| formula | space group | theory | lowest ω_opt(Γ) (< 0 if imaginary) [cm⁻¹] |
|---|---|---|---|
| Ca4Fe | Pm-3m, no. 221 | DFT-PBEsol | 52.73 |